## bare Cu(111), Si(NCO)4 adsorbed on a full inhibitor layer of butanethiol (bound by BuSH → C4H9S* + ½ H2; 6.1 per nm²), 1.48 nm² cell
rev-vdW-DF2//r2SCAN+rVV10 results
remark: not checked against measurements
molecular adsorption energy (negative if bound): -0.36 eV

## hydroxylated monoclinic HfO2(-111), with 2.3 terminal OH and 2.3 bridging OH per nm², tricarbonyl(trimethylenemethane)ruthenium adsorbed on a full inhibitor layer of (dimethylamino)trimethylsilane (bound by SiMe3(NMe2) + H* → SiC3H9* + C2H7N; 3.1 per nm²), 1.31 nm² cell
ωB97M-V//r2SCAN+rVV10 results
remark: not checked against measurements
molecular adsorption energy (negative if bound): -0.49 eV

## bare TiN(100), dicarbonyl(cyclopentadienyl)(ethyl)ruthenium adsorbed on a full inhibitor layer of acetylacetone (enol) (bound by Hacac → C5H7O2* + ½ H2; 3.4 per nm²), less one molecule per cell,, 1.78 nm² cell
optB88-vdW//r2SCAN+rVV10 results
remark: not checked against measurements; its electronic state is in doubt
molecular adsorption energy (negative if bound): -0.60 eV

## W (110), bare, WF6 adsorbed on a full inhibitor layer of butanethiol (bound by BuSH → C4H9S* + ½ H2; 6.1 per nm²), less one molecule per cell,, 1.48 nm² cell
optB88-vdW//r2SCAN+rVV10 results
remark: not checked against measurements; the inhibitors move aside, over an unknown barrier; the reference layer relaxed to a lower form
molecular adsorption energy (negative if bound): -1.75 eV

## amorphous Al2O3 with 7.2 OH per nm², trimethylindium adsorbed on a full inhibitor layer of (dimethylamino)trimethylsilane (bound by SiMe3(NMe2) + H* → SiC3H9* + C2H7N; 2.7 per nm²), less one molecule per cell,, 1.11 nm² cell
rev-vdW-DF2//r2SCAN+rVV10 results
remark: not checked against measurements; one patch of a glass that a learned potential made; the slab has a lower form
molecular adsorption energy (negative if bound): -1.08 eV

## OH-terminated amorphous SiO2 (4.1 OH nm⁻²), bis(N,N'-diisopropylacetamidinato)cobalt adsorbed on a full inhibitor layer of (dimethylamino)trimethylsilane (bound by SiMe3(NMe2) + H* → SiC3H9* + C2H7N; 2.8 per nm²), 1.45 nm² cell
ωB97M-V//r2SCAN+rVV10 results
remark: not checked against measurements; one patch of a glass that a learned potential made; the slab has a lower form
molecular adsorption energy (negative if bound): -0.96 eV

## Ru (0001), bare, RuO4 adsorbed on a full inhibitor layer of octylphosphonic acid (bound by OctPO3H2 → PC8H18O3* + ½ H2; 5.7 per nm²), less one molecule per cell,, 1.57 nm² cell
rev-vdW-DF2//r2SCAN+rVV10 results
remark: not checked against measurements; the adsorbed precursor is ionized, so this holds only at about one per cell; the reference layer relaxed to a lower form
molecular adsorption energy (negative if bound): -1.13 eV